| Crystal | Symmetry | Method | ΔHf [eV/atom] |
|---|---|---|---|
| orthorhombic WRu2Pt | Cmcm, no. 63 | DFT (PBEsol) | -0.3 |